DFT results

Crystal  Space group  Method  Result
magnesium hafnate (MgHfO3)  R-3  DFT-r2SCAN  volume per atom 11 A^3/atom
Li2Mo2O10U  P-1  DFT-r2SCAN  theoretical density 4.40 g/cm^3; signed distance to the hull of all other phases (positive above) -2 meV atom⁻¹; cohesive energy of the solid 5.73 eV per atom
Li7BiSe2  P63/mmc  DFT-HSE06  calculated Eg (direct) 1.56 eV; calculated band-gap energy (incl. SOC) 0.93 eV
CdZnSiO4  Pnma  DFT-r2SCAN  bulk modulus 133 GPa